Computed values

compound	space group	functional	remark	enthalpy of mixing ΔH$_{mix}$ from the P$\bar{6}$2m end members Ag$_2$Al and Ag$_2$Ga [meV/atom]
Ag-Al-Ga compound Ag$_{12}$AlGa$_5$	P$\bar{6}$2m	HSE12s	doubtful: it includes the strain energy of another functional's geometry	-0.303